Within r2SCAN meta-GGA, CaMg4Au2 (space group P4_2/mnm) is found to have a bulk modulus of 56 GPa.

Ag2PdF4 (space group I4/mmm) was studied in r²SCAN+rVV10, where its bulk modulus equals 54 GPa.

Within r2SCAN meta-GGA, OsSe2 (space group Pnnm) is found to have a bulk modulus of 155 GPa.

PrGeSi (space group Imma) was studied in r2SCAN meta-GGA, where its bulk modulus equals 76 GPa.